Formula & Space group & Case & Method & Remark & Result & measured \\
\hline
ordered W0.5Mo0.5O3 & R3 & - & r2SCAN+rVV10 & - & D_calc 6.07 g/cm^3; decomposition energy (negative if stable) 20 meV/atom; atomization energy per atom 6.13 eV per atom & - \\
quartz-type BAsO4 & P3121 & - & r2SCAN, of the electrons alone, at long wavelengths & - & refraction index 1.752; Δn 0.036 & BAsO4 (tetragonal, I-4): refractive index = 1.68 (at 589 nm) \\
Hg2O (dimercury oxide) & C2/c & - & HSE06 & - & computed energy band gap 1.48 eV & - \\
pre-perovskite lead(II) titanate & I4/m & - & HSE06 & - & magnetization M 0.00 Bohr magnetons per atom & - \\
HoAlSiO & P4/nmm & - & r²SCAN & - & mean atomic volume 17.2 Å³ per atom & - \\
BaS2 & I4/mcm & gap: HSE06, wavelength: 589, thickness: 500 & r2SCAN with independent particles and HSE06's gap, where absorption reaches 1 per μm & by direct transitions alone, 0.51 eV above the indirect gap & photon energy at which the absorption coefficient reaches 1 μm⁻¹ 2.89 eV & - \\
Sr2Si & Fm-3m & element: Sr & a learned potential, harmonic, on a structure that the potential relaxed and DFT didn't & - & lowest zone-center optical phonon frequency (MLIP, imaginary shown as negative) 124 cm-1; ML-potential frequency of the top Gamma-point phonon excluding the LO shift 186 cm-1; MLIP-predicted frequency of the softest cell-doubling mode (negative for an unstable mode) 42 cm-1; most negative phonon frequency (MLIP, 0 if no imaginary modes) 0 cm-1; phonon ω_max (MLIP) 236 cm-1; MLIP-predicted mean phonon wavenumber 128 cm-1 & - \\
Mo2S3 (molybdenum(III) sulfide) & P2_1/m & - & r2SCAN+rVV10 & - & maximum plasma frequency over all directions 4.64 eV; ħω_p,max − ħω_p,min 3.62 eV & - \\
KGaBr4 (potassium tetrabromogallate) & Ama2 & - & r2SCAN+rVV10 & - & ΔEf -1.34 eV per atom & - \\
ordered Sr0.5Ca0.5O & R-3m & - & HSE06 & - & magnetization M 0.00 Bohr magnetons per atom & - \\
KN3 & C2/m & - & r2SCAN+rVV10 & - & lowest optical phonon frequency ω_opt(Γ) 144 cm-1; highest Γ-point phonon frequency including LO–TO splitting 2231 cm-1 & - \\
Li2PtBi & F-43m & - & r2SCAN+rVV10 & - & ΔEf -0.54 eV per atom & - \\
InTeBr & P2_1/c & - & r²SCAN & - & high-frequency dielectric constant 5.82 & - \\
PbAlF5 & P2_1/m & - & r²SCAN & - & computed energy band gap 6.03 eV & - \\
Ra2CuScO4 & P4/mmm & - & HSE06 & - & magnetization M 0.00 Bohr magnetons per atom & - \\
SrB2C6 & P6/mmm & - & r²SCAN & - & D_calc 2.68 g/cm^3; decomposition energy (negative if stable) 6 meV/atom; atomization energy per atom 6.88 eV per atom; D(EF) 0.02 per eV per atom & - \\